At the HISS level, Ba2SnBi2 in Cmc21, no. 36 shows a calculated band gap of 0.4 eV. According to HSE06 hybrid DFT, the (11-20) surface of Hf4BiAsP2 in P-6m2 (5.6 Å film) has a calculated band gap of 0.0 eV. According to HSE06 hybrid DFT, the (11-20) face of Hf2ZrVN4 in R3m, no. 160 (t_film = 7.9 Å) has a calculated band gap of 0.0 eV. According to HSE06 hybrid DFT, Cs2N3Br in P4/mbm has a calculated band gap of 5.2 eV. At the HSE06 hybrid DFT level, Ta5Pd in P-1, no. 2 shows a calculated band gap of 0.0 eV. At the HISS level, Ni3C in P6322, no. 182 shows a calculated band gap of 0.0 eV. According to DFT (PBEsol), a (100) surface slab of PtTe5 (approximately 10 Å thick, with S on the outermost Te sites) has a calculated band gap of 0.0 eV. At the HSE06 hybrid DFT level, the (10-10) face of ScCuGe in P-62m, no. 189 (t_film = 5.6 Å) shows a calculated band gap of 0.0 eV. At the HSE06 hybrid DFT level, Ni3Al2AgCu9 in Cm, no. 8 shows a calculated band gap of 0.0 eV. At the DFT (PBEsol) level, the (101) face of Ti2Co2Pd in P4/mbm, no. 127 (t_film = 9.3 Å) shows a calculated band gap of 0.0 eV. According to HSEsol, Ta2AuAl in P4mm, no. 99 has a calculated band gap of 0.0 eV. According to HSE06 hybrid DFT, the (001) face of Ca4O3F2 in C2/m, no. 12 (t_film = 14.3 Å) has a calculated band gap of 5.1 eV.